Simulation summary

According to r2SCAN+rVV10, the NaIn₂Cl₃ (151) surface (space group Cmmm) has a surface energy σ of 0.22 J/m^2.
At the r2SCAN+rVV10 level, K₃LuI₆ (space group R-3) shows a magnetic moment of 0.00 μB per atom.
According to r2SCAN+rVV10, pirquitasite (AZTS) (space group I-4) has a calculated energy gap of 0.93 eV.
According to GGA-PBE, CrB-type ThPt has a magnetic moment of 0.00 μB per atom.
At the r²SCAN level, AcNiGe (space group P4/nmm) shows an E_f of -0.61 eV per atom.
At the r2SCAN+rVV10 level, RbPtGe₂Sb (space group I4mm) shows a mass density of 7.80 g cm⁻³, a signed distance to the hull of all other phases (positive above) of 99 meV/atom, a cohesive energy of 3.91 eV per atom and a density of states at the Fermi level of 0.36 per eV per atom.
At the r²SCAN level, YCuSe2 (space group C2/m) shows an E_f of -1.43 eV per atom.
According to PySCF (PBE-D3), (CH₃)(SiH₃)PH adsorbed on a Si–Ge dimer of the Si(100) surface under −1% strain has a binding energy of the molecularly adsorbed state of 1.53 eV, an activation barrier for H transfer of 0.526 eV, a binding energy of the dissociated molecule of 2.36 eV and an exothermicity −ΔE of adsorbate dissociation of 0.825 eV.
According to r²SCAN, the LiSmCu₂P₂ (0001) surface (space group P-3m1) has a vacuum work function of 2.98 eV.
At the HSE level, Ag₂TeCl₆ (space group P-31m) shows a calculated energy gap of 2.34 eV.
According to HSE06+D3, ZrNF (space group P-421m) has a calculated E_g (direct) of 3.76 eV, a mass density of 5.65 g cm⁻³ and a signed distance to the hull of all other phases (positive above) of 39 meV/atom.
At the GGA-PBE level, the LiBaPtGe (001) surface (space group P2₁/m) shows a vacuum work function of 1.90 eV.